{"formula": "TaHfSe", "sg": "P4/nmm, No. 129", "case": "freestanding sheet, 3 layers", "xc": "r²SCAN+rVV10", "density of states within about 0.2 eV of the Fermi level [states/eV per atom]": 0.559}
{"formula": "Zr₆C₃O₂(110) surface", "sg": "C2/m, No. 12", "case": "4.7 Å film", "xc": "LDA", "density of states within about 0.2 eV of the Fermi level [states/eV per atom]": 0.790}
{"formula": "PdLa₂Ge₂(010) surface", "sg": "C2/m, No. 12", "case": "6.6 Å film", "xc": "PBEsol", "density of states within about 0.2 eV of the Fermi level [states/eV per atom]": 0.708}
{"formula": "Au₂HoSi₂", "sg": "I4/mmm, No. 139", "xc": "HSE06", "density of states within about 0.2 eV of the Fermi level [states/eV per atom]": 0.195, "spin polarisation near the Fermi level [%]": 2.07, "largest spin moment on one atom [μB]": 4.032}
{"formula": "PbYb(110) surface", "sg": "P4/mmm, No. 123", "case": "10.0 Å film", "xc": "MVS", "remark": "doubtful", "density of states within about 0.2 eV of the Fermi level [states/eV per atom]": 0.507}
{"formula": "ZnAu₃(112̄0) surface", "sg": "P6̄m2, No. 187", "case": "8.7 Å film", "xc": "PBEsol", "remark": "doubtful", "density of states within about 0.2 eV of the Fermi level [states/eV per atom]": 0.223}
{"formula": "InAuSc", "sg": "P6₃/mmc, No. 194", "xc": "LDA", "density of states within about 0.2 eV of the Fermi level [states/eV per atom]": 0.506}
{"formula": "NiScP(001) surface", "sg": "Pnma, No. 62", "case": "3.5 Å film", "xc": "HSE06", "density of states within about 0.2 eV of the Fermi level [states/eV per atom]": 0.462}
{"formula": "Mn₂La₂O₃Se₂(100) surface", "sg": "I4/mmm, No. 139", "case": "8.1 Å film", "xc": "HSE06", "remark": "not the ground state", "density of states within about 0.2 eV of the Fermi level [states/eV per atom]": 0.071, "spin polarisation near the Fermi level [%]": 97.79, "largest spin moment on one atom [μB]": 4.173}
{"formula": "AlFeMnNb(110) surface", "sg": "F4̄3m, No. 216", "case": "4.2 Å film", "xc": "HISS", "density of states within about 0.2 eV of the Fermi level [states/eV per atom]": 0.356, "spin polarisation near the Fermi level [%]": 27.77, "largest spin moment on one atom [μB]": 3.843}
{"formula": "SnIrTe₄(010) surface", "sg": "C2/m, No. 12", "case": "4.1 Å film", "xc": "r2SCAN", "density of states within about 0.2 eV of the Fermi level [states/eV per atom]": 0.497}
{"formula": "RhIr₂Mg₆(0001) surface", "sg": "P3̄m1, No. 164", "case": "8.4 Å film", "xc": "HSE06", "density of states within about 0.2 eV of the Fermi level [states/eV per atom]": 0.326}
{"formula": "Cu₂La₄O", "sg": "I4/mmm, No. 139", "xc": "BLYP", "density of states within about 0.2 eV of the Fermi level [states/eV per atom]": 0.812}
{"formula": "Ni₂HfSi₂(100) surface", "sg": "P4/nmm, No. 129", "case": "7.4 Å film", "xc": "HSE06", "density of states within about 0.2 eV of the Fermi level [states/eV per atom]": 0.407}
{"formula": "MoWNbSe₆", "sg": "Cm, No. 8", "case": "freestanding sheet, 2 layers", "xc": "rVV10", "remark": "doubtful: the average over energy may be far from the value at the Fermi level itself, and can even change the other way", "density of states within about 0.2 eV of the Fermi level [states/eV per atom]": 0.501}
{"formula": "La4Ag3Sn", "sg": "I4/mmm", "case": "(100) surface, 8.1 Å film", "xc": "PBEsol", "density of states within about 0.2 eV of the Fermi level [states/eV per atom]": 1.096}
{"formula": "AuPd₂La(001) surface", "sg": "Pmma, No. 51", "case": "20.5 Å film", "xc": "r²SCAN+SOC", "density of states within about 0.2 eV of the Fermi level [states/eV per atom]": 0.353}
{"formula": "L21 InPd₂Gd(110) surface", "case": "9.5 Å film", "xc": "HISS", "density of states within about 0.2 eV of the Fermi level [states/eV per atom]": 0.427, "spin polarisation near the Fermi level [%]": -3.21, "largest spin moment on one atom [μB]": 7.101}
{"formula": "Ca2MgNi2", "sg": "Immm", "case": "(100) surface, 8.3 Å film", "xc": "HSE06", "density of states within about 0.2 eV of the Fermi level [states/eV per atom]": 0.466}
{"formula": "WNiSi", "sg": "Pnma", "case": "(001) surface, 10.4 Å film", "xc": "HISS", "density of states within about 0.2 eV of the Fermi level [states/eV per atom]": 0.381}
{"formula": "PdRh(101̄0) surface", "sg": "P3̄m1, No. 164", "case": "9.4 Å film", "xc": "TM", "density of states within about 0.2 eV of the Fermi level [states/eV per atom]": 1.807}
{"formula": "Pd₃PtMg₂(010) surface", "sg": "Cmmm, No. 65", "case": "6.1 Å film", "xc": "HSE06", "density of states within about 0.2 eV of the Fermi level [states/eV per atom]": 0.435}
{"formula": "In₃NiRh₂Y₃", "sg": "P6̄2m, No. 189", "xc": "r2SCAN", "density of states within about 0.2 eV of the Fermi level [states/eV per atom]": 0.588}
{"formula": "Ti₂HfScSb₂(100) surface", "sg": "I4mm, No. 107", "case": "9.9 Å film", "xc": "HSE06", "density of states within about 0.2 eV of the Fermi level [states/eV per atom]": 0.696}